Simulation summary

| Formula | Symmetry | System | Theory | Remark | Result |
|---|---|---|---|---|---|
| Ga2Ni2Sr | I4/mmm, tetragonal | - | DFT (PBEsol) | - | N(E) within ~0.2 eV of EF 0.727 states/eV per atom |
| Co2Cu7 | P-31m | - | DFT (PBEsol) | - | N(E) within ~0.2 eV of EF 0.561 states/eV per atom; spin polarisation in the vicinity of the Fermi level -36.91 %; maximum spin magnetic moment on a single atom 1.453 Bohr magnetons; orbital contribution to the magnetic moment of the most magnetic element 0.082 Bohr magnetons |
| A15 Nb3Pt | Pm-3n, cubic | -3% biaxial strain in the (110) plane, other dimensions held | vdW-DF3-opt2 | - | N(E) within ~0.2 eV of EF 1.179 states/eV per atom |
| Mn2Hf3Si4 | C2/m | +2.25% biaxial strain in the (001) plane, other dimensions held | DFT (PBEsol) | - | N(E) within ~0.2 eV of EF 0.582 states/eV per atom; strain energy per atom 18.50 meV/atom; average of the two in-plane principal stresses (tension taken as positive) 8.412 GPa |
| Cd3Se2Sn2Te3 | C2/m, monoclinic | +0.75% biaxial strain in the (001) plane | r²SCAN+SOC | - | N(E) within ~0.2 eV of EF 0.079 states/eV per atom |
| CeNi2P2 | I4/mmm, tetragonal | -0.8% biaxial strain in the (100) plane | r²SCAN-L | doubtful: the average over energy may be far from the value at the Fermi level itself, and can even change the other way | N(E) within ~0.2 eV of EF 1.083 states/eV per atom |
| Nb3PtTa2 | Cmmm, orthorhombic | - | optB88-vdW | - | N(E) within ~0.2 eV of EF 0.850 states/eV per atom |
| Cu2PtTa | Pmmn, orthorhombic | - | OFR2 | - | N(E) within ~0.2 eV of EF 0.437 states/eV per atom |
| S2Se2TiW | P-6m2, hexagonal | -1.2% biaxial strain in the (0001) plane | GFN1-xTB (tight binding) | doubtful: it relaxed to a cell whose proportions differ from the given one's by over 8% | N(E) within ~0.2 eV of EF 0.822 states/eV per atom; strain energy per atom 3.150 meV/atom; average of the two in-plane principal stresses (tension taken as positive) -2.390 GPa |
| Al5Cu2Ni2Rh | P4mm, tetragonal | +1% biaxial strain in the (001) plane, other dimensions held | HSE12s | - | N(E) within ~0.2 eV of EF 0.262 states/eV per atom |
| AgCoRu | Pmm2, orthorhombic | on the lattice of RuIrCo | DFT (r2SCAN) | - | N(E) within ~0.2 eV of EF 0.783 states/eV per atom; spin polarisation in the vicinity of the Fermi level -45.17 %; maximum spin magnetic moment on a single atom 2.037 Bohr magnetons |
| Al5Co2Cu2Ni | Cm, monoclinic | - | hybrid DFT (HSE06) | - | N(E) within ~0.2 eV of EF 0.371 states/eV per atom |
| LuS | P6_3/mmc, hexagonal | - | DFT (PBEsol) | - | N(E) within ~0.2 eV of EF 0.268 states/eV per atom |
| Ba2PtCu | R3m | -1.5% biaxial strain in the (0001) plane | HISS | - | N(E) within ~0.2 eV of EF 0.757 states/eV per atom; average Fermi velocity 3.854 10⁵ m/s; strain energy per atom 4.266 meV/atom; average of the two in-plane principal stresses (tension taken as positive) -1.185 GPa |
| Ni8W | I4/mmm, tetragonal | +1.2% uniaxial strain along [100] | DFT (PBEsol) | - | N(E) within ~0.2 eV of EF 1.215 states/eV per atom; strain energy per atom 1.362 meV/atom; σ (uniaxial, tension positive) 3.187 GPa |
| ordered In0.75Ga0.25Sn | Cmmm, orthorhombic | - | DFT (PBEsol) | doubtful: the k-mesh, or the interpolation on it, may be too coarse | N(E) within ~0.2 eV of EF 0.498 states/eV per atom |
| Al2Co3Ti2 | R3m, rhombohedral | - | vdW-DF-cx | doubtful | N(E) within ~0.2 eV of EF 1.139 states/eV per atom; spin polarisation in the vicinity of the Fermi level -12.17 %; maximum spin magnetic moment on a single atom 0.837 Bohr magnetons |
| CGeSi | I-4m2, tetragonal | - | SCAN | - | N(E) within ~0.2 eV of EF 0.107 states/eV per atom |
| AsBaMn | P4/nmm, tetragonal | - | DFT (PBEsol) | - | N(E) within ~0.2 eV of EF 0.645 states/eV per atom; spin polarisation in the vicinity of the Fermi level -31.01 %; maximum spin magnetic moment on a single atom 1.918 Bohr magnetons; uniaxial magnetocrystalline anisotropy constant Ku (positive for easy axis) 0.943 MJ/m³; orbital contribution to the magnetic moment of the most magnetic element 0.026 Bohr magnetons |
| Ru4Ti3V | P4/mmm, tetragonal | - | DFT (r2SCAN) | - | N(E) within ~0.2 eV of EF 0.517 states/eV per atom |
| L12 AgCu3 | Pm-3m, cubic | - | WC | - | N(E) within ~0.2 eV of EF 0.308 states/eV per atom |
| Zr2TaTe6 | C2/m | - | r²SCAN+rVV10 | - | N(E) within ~0.2 eV of EF 0.432 states/eV per atom |
| C4Zr3 | Immm, orthorhombic | on the lattice of Zr3B4 | DFT (r2SCAN) | - | N(E) within ~0.2 eV of EF 0.311 states/eV per atom |
| YIr2Zn3 | P6/mmm | - | hybrid DFT (HSE06) | - | N(E) within ~0.2 eV of EF 0.563 states/eV per atom |
| Ge3Si4C3 | Cm | at 16 GPa | PBEsol+D3(BJ) | doubtful: the k-mesh, or the interpolation on it, may be too coarse | N(E) within ~0.2 eV of EF 0.122 states/eV per atom |
| Ag3Pd3InSb | Imm2 | -2.4% biaxial strain in the (010) plane | hybrid DFT (HSE06) | - | N(E) within ~0.2 eV of EF 0.297 states/eV per atom; strain energy per atom 12.02 meV/atom; average of the two in-plane principal stresses (tension taken as positive) -4.841 GPa |
| ordered FeSi0.25Ge0.75 | Im-3m, cubic | - | hybrid DFT (HSE06) | doubtful | N(E) within ~0.2 eV of EF 0.120 states/eV per atom |
| Ti2Ta2Nb2C3 | C2/m | +1.5% biaxial strain in the (001) plane | LAK | - | N(E) within ~0.2 eV of EF 0.472 states/eV per atom |
| AlMg2Pd | P4/mmm, tetragonal | -2.4% uniaxial strain along [100] | mBEEF | - | N(E) within ~0.2 eV of EF 0.319 states/eV per atom; average Fermi velocity 9.591 10⁵ m/s; strain energy per atom 0.370 meV/atom; σ (uniaxial, tension positive) -0.727 GPa |
| Mo2N2RuV | Amm2, orthorhombic | - | DFT (PBEsol) | - | N(E) within ~0.2 eV of EF 0.921 states/eV per atom |
| Pt2Si3 | P6_3/mmc, hexagonal | at 12 GPa | DFT (r2SCAN) | - | N(E) within ~0.2 eV of EF 0.228 states/eV per atom |
| HfCrAl6 | P4/mmm | - | LDA (VWN) | - | N(E) within ~0.2 eV of EF 0.458 states/eV per atom; spin polarisation in the vicinity of the Fermi level 24.00 %; maximum spin magnetic moment on a single atom 1.604 Bohr magnetons |